DFT results

WC gives a neutral zinc monovacancy (site 1 of 5) in CdZn$_5$S$_5$Te (space group P3m1, No. 156) (36-atom simulation cell) a calculated widest gap near the Fermi level of 1.188 eV and a calculated gap between filled and empty levels of 0.000 eV.